We ran DFT (PBEsol) on Ag2ZnSiSSe3 [Cm] (remark: without LO-TO splitting) and found that its highest phonon wavenumber at q = 0 (without LO–TO splitting) is 457 1/cm.

We ran DFT (PBEsol) on orthorhombic Ba₄SiGeO₈ [Pmn2₁] and found that its static dielectric constant is 18.8.

We ran DFT (PBEsol) on tetragonal YPtAu₂ [I4/mmm] and found that its lowest Γ-point phonon frequency excluding acoustic modes (imaginary reported as negative) is 77.91 1/cm.

When tetragonal TaRhCoZn [I4̄m2] (at 20 GPa) is calculated with BEEF-vdW, the cell volume per atom is 13.0 Å³/atom.

We ran PET-MAD-S 1.6 (machine-learned potential) on cubic RhBiSe [P2₁3] and found that its lowest Γ-point phonon frequency excluding acoustic modes (imaginary reported as negative) is 75.56 1/cm, its lattice thermal conductivity at 300 K, averaged over x, y and z is 9.947 W m⁻¹ K⁻¹ and its direction-averaged lattice contribution to the thermal conductivity at 300 K with every element isotopically pure is 10.08 W m⁻¹ K⁻¹.

We ran PET-MAD-S 1.6 (machine-learned potential) on CaSrBiAsO6 [R3] (remark: without LO-TO splitting) and found that its highest phonon wavenumber at q = 0 (without LO–TO splitting) is 697 1/cm.

When Be2Sn2P3Sb [C2] is calculated with PET-OMat-S (machine-learned potential) (remark: without LO-TO splitting), the highest phonon wavenumber at q = 0 (without LO–TO splitting) is 550 1/cm.

We ran rVV10 on ZrSSe [P63mc] and found that its lowest Γ-point phonon frequency excluding acoustic modes (imaginary reported as negative) is 20.70 1/cm.